[r²SCAN with HSE06 band edges] Nb₃Ge/Ga₂AsSb (001) (remark: this method failed its lab check): electron barrier height = 0.13 eV, hole barrier height = 0.28 eV
[r²SCAN with hybrid band edges] amorphous Al₀.₉Y₀.₁O₁.₅ on a GaN substrate (remark: a learned potential made the glass): valence-band offset ΔEv (barrier for holes) = 1.445 eV